DFT results

K2 Na1 Sb1 (P6_3/mmc) was studied in r2SCAN+rVV10, where its calculated density equals 2.51 g/cc, its energy relative to competing phases equals -12 meV atom⁻¹ and its atomisation energy per atom equals 2.02 eV/atom.